{"compound": "HgCdSeTe", "space_group": "P3m1", "system": "-3% equibiaxial strain in (0001), other strain components zero", "method": "Stillinger-Weber (force field)", "energy relative to the unstrained cell [meV/atom]": 19.52, "mean in-plane stress, positive in tension [GPa]": -3.492}
{"compound": "Cu3AsS4", "space_group": "Pmn21", "system": "+1.6% biaxial strain in the (001) plane", "method": "r²SCAN", "energy relative to the unstrained cell [meV/atom]": 4.313, "mean in-plane stress, positive in tension [GPa]": 2.542}